rVV10 predicts that MoNb3S8 in R3m (remark: without LO-TO splitting) has a highest optical phonon frequency at Γ of 374 cm^-1.
DFT-PBEsol predicts that BaCaBeSb2 in Cmc21 (+1.6% biaxial strain in the (100) plane) (remark: without LO-TO splitting) has a highest optical phonon frequency at Γ of 356 cm^-1.
DFT-PBEsol predicts that ZnIr2V in P4/mmm (+2% biaxial strain parallel to (001), zero out-of-plane strain) (remark: without LO-TO splitting) has a highest optical phonon frequency at Γ of 281 cm^-1.
MACE-MPA-0 (machine-learned potential) gives RuMo in Pmma (remark: without LO-TO splitting) a highest optical phonon frequency at Γ of 146 cm^-1.
vdW-DF predicts that Sn2OBr2 in C2/m (remark: doubtful: it relaxed to a cell whose proportions differ from the given one's by over 8%; without LO-TO splitting) has a highest optical phonon frequency at Γ of 537 cm^-1.
DFT (r2SCAN) gives ordered Sc0.6Al0.4N in Immm (remark: without LO-TO splitting) a highest optical phonon frequency at Γ of 728 cm^-1.
DFT (r2SCAN) gives FeVF6 in R-3 (biaxially strained by -1% in the (0001) plane) (remark: without LO-TO splitting) a highest optical phonon frequency at Γ of 550 cm^-1.
Stillinger-Weber (force field) predicts that Zn2Cd3SeTe4 in I-4m2 (remark: without LO-TO splitting) has a highest optical phonon frequency at Γ of 294 cm^-1.
hybrid DFT (HSE06) predicts that NbZrSb in I4/mmm (remark: without LO-TO splitting) has a highest optical phonon frequency at Γ of 250 cm^-1.
hybrid DFT (HSE06) gives CdNbPt2 in P4/mmm (remark: without LO-TO splitting) a highest optical phonon frequency at Γ of 232 cm^-1.
PET-OMat-S (machine-learned potential) predicts that PdCs2H2 in I4/mmm (remark: without LO-TO splitting) has a highest optical phonon frequency at Γ of 1588 cm^-1.
PET-MAD-S 1.6 (machine-learned potential) gives Nb2GaC MAX phase in P63/mmc (+2.4% biaxial strain in the (11-20) plane) (remark: without LO-TO splitting) a highest optical phonon frequency at Γ of 605 cm^-1.